Computed values

Ba2MgAg3Zn4 (P-4m2), neutral Ag-on-Zn antisite (site 2 of 3), 30-atom cell / r2SCAN / density of electronic states g(E) within roughly 0.4 eV on either side of the Fermi level: 0.516 states/eV per atom
V3Pd2 (I4/mmm) / r²SCAN+SOC / density of electronic states g(E) within roughly 0.4 eV on either side of the Fermi level: 0.862 states/eV per atom
tetragonal Pd3MnS4 (P42/m, #84) / HSE06 / magnetic moment per atom: 0.6 μB/atom
monoclinic Ba2CP2Br2 (C2/m, #12) / r2SCAN (remark: doubtful) / directionally averaged hole effective mass (harmonic mean): 0.922 m_e
orthorhombic Ca2Rh4NiB4 (Fmmm, #69), substitutional Zr impurity at the Ca site, substituted fraction x = 1/8 / PBEsol / density of electronic states g(E) within roughly 0.4 eV on either side of the Fermi level: 0.249 states/eV per atom
cubic Ta3V5Mo4Os4 (P-43m, #215) / PBEsol / density of electronic states g(E) within roughly 0.4 eV on either side of the Fermi level: 0.520 states/eV per atom / mixing energy relative to Ta2MoOs and V2MoOs in the Fm-3m structure: 41.99 meV/atom
tetragonal Y4ScS5 (I4/mmm, #139), neutral S vacancy (next to 1 Sc and 5 Y), 50-atom supercell, referenced to the pure elements / r²SCAN+SOC (remark: doubtful: it includes the strain energy of another functional's geometry) / E_form: 4.5 eV
PtPdSn4 (P4/mmm) / rev-vdW-DF2 / density of electronic states g(E) within roughly 0.4 eV on either side of the Fermi level: 0.388 states/eV per atom
CuInSn (R-3m), neutral H interstitial, 24-atom cell, from the pure elements / LDA (remark: doubtful: it includes the strain energy of another functional's geometry) / E_form: 0.4 eV
KRhSe2 (P-3m1) / optB88-vdW / electron effective mass: 0.35 m_e
orthorhombic Nb6Mo5Cu(001) surface (Immm, #71), 20.2 Å thick / r2SCAN / average nearest-neighbour interatomic distance: 2.729 Å / slab thickness between the outermost nuclei: 18.11 Å / minimum nearest-neighbour distance: 2.648 Å
powellite (calcium molybdate), substitutional Fe impurity at the Ca site, substituted fraction x = 1/4 / r2SCAN / ΔE_sub: 5.9 eV